| formula | space group | functional | result |
|---|---|---|---|
| NbV2Pt8 | C2/m | DFT-r2SCAN | DOS at EF with SOC 0.73 per eV per atom; SOC-corrected cohesive energy 5.73 eV per atom |
| Ba1 O10 Pa4 | I4/mmm | DFT-r2SCAN | DOS at EF with SOC 0.53 per eV per atom |